First-principles data

Calculations on monoclinic AuAsO4 in Cc, monoclinic with r2SCAN+rVV10 yield a volume per atom of 14.7 Å^3/atom.

With r2SCAN meta-GGA, we obtain for CsPaMoO6 in Imma a volume per atom of 17.7 Å^3/atom.

With r2SCAN+U, we obtain for Fr2PuI6 in Fm-3m a volume per atom of 49.1 Å^3/atom.

Calculations on orthorhombic Pt5Fe3 in Cmmm, orthorhombic with r2SCAN meta-GGA yield a volume per atom of 14.3 Å^3/atom.

With r2SCAN+U, we obtain for tetragonal Cu3AgRb4F12 in I4/mmm, tetragonal a volume per atom of 14.6 Å^3/atom.

Calculations on monoclinic VTe3 in P21/m, monoclinic with r2SCAN+rVV10 yield a volume per atom of 27.9 Å^3/atom.

Calculations on monoclinic AcCN2Cl in P21/m, monoclinic with r2SCAN meta-GGA yield a volume per atom of 17.4 Å^3/atom.

Calculations on cubic EuLiK2I6 in Fm-3m, cubic with r2SCAN+rVV10 yield a volume per atom of 41.8 Å^3/atom.